Within DFT-PBEsol, diffusion of the N vacancy along the (10-13) twin boundary in WC-type TaN (remark: not checked against measurements) is found to have a segregation energy from the same defect in bulk TaN (negative if bound) of -2.48 eV.